1. Hf1 Pt2 Se8 Ti1 (space group P2/m, No. 10): r²SCAN-L (remark: doubtful: it includes the strain energy of another functional's geometry) energy of mixing from TiPt3Se8 and TiHf3Se8 in the P2/m structure 44.72 meV/atom